Calculated properties

Within WC, MgTaIr2 in Fm-3m is found to have a density of states within about 0.2 eV of the Fermi level of 0.917 states/eV per atom and a mean Fermi velocity of 3.173 10⁵ m/s.